DFT results

Formula	Symmetry	Case	Method	Remark	Result
orthorhombic TaZr$_{2}$TiSi$_{8}$	No. 38	-	DFT (PBEsol)	-	near-Fermi-level density of states (DOS, window half-width ≈ 0.4 eV) 0.372 states/eV per atom
hexagonal HfMo$_{2}$N$_{3}$	No. 194	-	DFT (PBEsol)	-	near-Fermi-level density of states (DOS, window half-width ≈ 0.4 eV) 0.349 states/eV per atom
trigonal AuCu$_{5}$Sn$_{6}$	No. 164	-	DFT (PBEsol)	-	near-Fermi-level density of states (DOS, window half-width ≈ 0.4 eV) 0.320 states/eV per atom
triclinic Sc$_{2}$Nb$_{2}$AuAg	No. 1	ordered, space group P1	DFT (PBEsol)	-	near-Fermi-level density of states (DOS, window half-width ≈ 0.4 eV) 0.801 states/eV per atom
monoclinic In$_{8}$N$_{7}$As	No. 8	+1% (100) biaxial strain	DFT (PBE)	-	near-Fermi-level density of states (DOS, window half-width ≈ 0.4 eV) 0.058 states/eV per atom; E$_{strained}$ − E$_{unstrained}$ 1.963 meV/atom; average in-plane stress (tensile positive) 1.857 GPa
W2TiMoSe8	Pmm2	at 0.5 GPa	rev-vdW-DF2	-	near-Fermi-level density of states (DOS, window half-width ≈ 0.4 eV) 0.320 states/eV per atom
monoclinic ZrTiV$_{2}$Co$_{4}$Si$_{4}$	No. 6	-2% (001) biaxial strain	DFT (PBE)	-	near-Fermi-level density of states (DOS, window half-width ≈ 0.4 eV) 0.804 states/eV per atom; E$_{strained}$ − E$_{unstrained}$ 11.24 meV/atom; average in-plane stress (tensile positive) -7.022 GPa
tetragonal CrFe$_{2}$Co$_{2}$Ni$_{7}$	No. 115	-	DFT (PBEsol)	-	near-Fermi-level density of states (DOS, window half-width ≈ 0.4 eV) 1.016 states/eV per atom; spin polarization around the Fermi energy -15.38 %; maximum atom-resolved spin moment 2.827 μB
trigonal TaTi$_{2}$C$_{2}$Si	No. 156	under +1.5% shear between [1$\bar{1}$00] and [11$\bar{2}$0]	DFT (PBEsol)	doubtful: the average over energy may be far from the value at the Fermi level itself, and can even change the other way	near-Fermi-level density of states (DOS, window half-width ≈ 0.4 eV) 0.327 states/eV per atom
rhombohedral Ti$_{3}$TaCo$_{12}$	No. 166	-	DFT-LDA	-	near-Fermi-level density of states (DOS, window half-width ≈ 0.4 eV) 1.185 states/eV per atom
trigonal HfTiNbN$_{3}$	No. 164	ordered P$\bar{3}$m1 structure with 33% unlike-atom pairs	MS2	-	near-Fermi-level density of states (DOS, window half-width ≈ 0.4 eV) 0.395 states/eV per atom
monoclinic ZrTi$_{2}$N$_{3}$	No. 15	-	DFT (PBEsol)	-	near-Fermi-level density of states (DOS, window half-width ≈ 0.4 eV) 0.420 states/eV per atom; energy relative to the ordered Immm structure 0.312 meV/atom
monoclinic ordered TiGe$_{0.25}$Si$_{1.75}$	No. 5	[001] axis strained uniaxially by +2.4%	r2SCAN meta-GGA	-	near-Fermi-level density of states (DOS, window half-width ≈ 0.4 eV) 0.363 states/eV per atom
orthorhombic Bi$_{3}$Fe$_{2}$AlO$_{9}$	No. 65	-	DFT (PBEsol)	-	near-Fermi-level density of states (DOS, window half-width ≈ 0.4 eV) 0.357 states/eV per atom; spin polarization around the Fermi energy -56.49 %; maximum atom-resolved spin moment 2.631 μB
monoclinic Hf$_{2}$VN$_{3}$	No. 10	-	DFT (PBEsol)	-	near-Fermi-level density of states (DOS, window half-width ≈ 0.4 eV) 0.432 states/eV per atom; spin polarization around the Fermi energy 18.30 %; maximum atom-resolved spin moment 1.215 μB
orthorhombic Nb$_{3}$Ru$_{6}$Co$_{2}$Ni	No. 25	-	DFT (PBEsol)	-	near-Fermi-level density of states (DOS, window half-width ≈ 0.4 eV) 1.020 states/eV per atom